With DFT-r2SCAN, we obtain for ZnV₂S₄ [Ima2, #46] a saturation magnetic polarisation Js of 0.37 T.
Calculations on MnPt6Al [P4/mmm] with DFT-r2SCAN yield a saturation magnetic polarisation Js of 0.46 T and a spin polarisation P(EF) of 18 %.
With DFT-r2SCAN, we obtain for Y₆In₂Al [P6̄2m, #189] a saturation magnetic polarisation Js of 0.21 T and a spin polarisation P(EF) of 43 %.
Calculations on Na6IF12 [R-3] with DFT-r2SCAN yield a saturation magnetic polarisation Js of 0.042 T and a spin polarisation P(EF) of -91 %.
With r2SCAN+rVV10, we obtain for Cr₂TiTe₄ [C2/m, #12] a saturation magnetic polarisation Js of 0.53 T and a spin polarisation P(EF) of 100 %.
With r2SCAN+rVV10, we obtain for Rb₂MnPu₂Se₆ [C2/m, #12] a saturation magnetic polarisation Js of 0.44 T.
Calculations on Ba2Ca3Ag2 [C2/m] with DFT-r2SCAN yield a saturation magnetic polarisation Js of 0.017 T and a spin polarisation P(EF) of -17 %.
With DFT-r2SCAN, we obtain for Y₂MgRu₂ [P4/mbm, #127] a saturation magnetic polarisation Js of 0.032 T and a spin polarisation P(EF) of -40 %.
Calculations on YSc₂Mg₅ [I4/mmm, #139] with DFT-r2SCAN yield a saturation magnetic polarisation Js of 0.040 T and a spin polarisation P(EF) of 29 %.
Calculations on MnTeSe [P3m1, #156] with r2SCAN+rVV10 yield a saturation magnetic polarisation Js of 0.51 T and a spin polarisation P(EF) of 64 %.
With r2SCAN+rVV10, we obtain for Ba₃TlBr [P2₁/m, #11] a saturation magnetic polarisation Js of 0.024 T and a spin polarisation P(EF) of 52 %.
With r2SCAN+rVV10, we obtain for Y5NiSb2 [Pnma] a saturation magnetic polarisation Js of 0.062 T and a spin polarisation P(EF) of 37 %.
Calculations on Y₅CoRh₄ [P4/mmm, #123] with DFT-r2SCAN yield a saturation magnetic polarisation Js of 0.036 T and a spin polarisation P(EF) of 21 %.
With DFT-r2SCAN, we obtain for VNi₁₂Al₃ [P4/mmm, #123] a saturation magnetic polarisation Js of 0.12 T and a spin polarisation P(EF) of -66 %.
With DFT-r2SCAN, we obtain for La₂Sc₂Ge₂H [I4/mmm, #139] a saturation magnetic polarisation Js of 0.20 T and a spin polarisation P(EF) of 45 %.
Calculations on TaNiRh₂ [P4/mmm, #123] with DFT-r2SCAN yield a saturation magnetic polarisation Js of 0.14 T and a spin polarisation P(EF) of -55 %.